Computed values

indium impurity on the Si site at the C49 TiSi2(021)/Si(110) interface, 0.6·10¹⁴ at./cm² by r²SCAN (remark: an idealized interface; this method failed its lab check) → shift of the electron barrier (doped less clean) -0.04 eV
Ti substituting for Co at the sevenfold-coordinated CoSi2(001)/Si(001) interface, 1.69·10¹⁴ at./cm² by HSE06 (remark: another sort of site lies lower; a lone dopant may differ; an idealized interface; the same calculation in r2SCAN failed its lab check) → shift of the electron barrier (doped less clean) -0.18 eV
NiGe(101)/Ge(111) interface with Se substituted for Ge, 0.9·10¹⁴ at./cm² by r²SCAN (remark: an idealized interface; this method failed its lab check) → shift of the electron barrier (doped less clean) -0.05 eV
substitutional Pt on the Ti site at the C54-TiSi2(010)/Si(001) interface, 1.35·10¹⁴ at./cm² by r²SCAN (remark: another sort of site lies lower; an idealized interface; this method failed its lab check) → shift of the electron barrier (doped less clean) 0.04 eV
C in place of Si at the interface of TiSi(001) on Si(111), 0.49×10¹⁴ per cm² by r²SCAN (remark: another sort of site lies lower; an idealized interface; this method failed its lab check) → shift of the electron barrier (doped less clean) 0.00 eV
interstitial O at the PtSi(110)/Si0.5Ge0.5(111) interface, 1.25·10¹⁴ at./cm² by HSE06 (remark: another sort of site lies lower; the Fermi level reaches a band edge; an idealized interface; the same calculation in r2SCAN failed its lab check) → shift of the electron barrier (doped less clean) -0.12 eV
Ti substituting for Ni at the NiSi(001)/Si(001) interface, 1.12·10¹⁴ at./cm² by HSE06 (remark: an idealized interface; the same calculation in r2SCAN failed its lab check) → shift of the electron barrier (doped less clean) -0.08 eV
Pt in place of Co at the interface of CoSi2(001) on Si(001), sevenfold, 1.69×10¹⁴ per cm² by r²SCAN (remark: an idealized interface; this method failed its lab check) → shift of the electron barrier (doped less clean) -0.06 eV
NiGe(212)/Ge(001) interface with Al substituted for Ge, 1.55·10¹⁴ at./cm² by r²SCAN (remark: the Fermi level reaches a band edge; an idealized interface; this method failed its lab check) → shift of the electron barrier (doped less clean) 0.01 eV
Al in place of Si at the interface of TiSi(010) on Si(110), 1.59×10¹⁴ per cm² by HSE06 (remark: an idealized interface; the same calculation in r2SCAN failed its lab check) → shift of the electron barrier (doped less clean) 0.16 eV
Si in place of Ga at the interface of Pt(001) on GaAs(001), 1.56×10¹⁴ per cm² by r²SCAN (remark: a lone dopant may differ; an idealized interface; this method failed its lab check on Si and Ge) → shift of the electron barrier (doped less clean) -0.06 eV
Sc substituting for Ni at the NiSi2(001)/Si(001) interface, 1.69·10¹⁴ at./cm² by HSE06 (remark: another sort of site lies lower; the Fermi level reaches a band edge; a lone dopant may differ; an idealized interface; the same calculation in r2SCAN failed its lab check) → shift of the electron barrier (doped less clean) -0.32 eV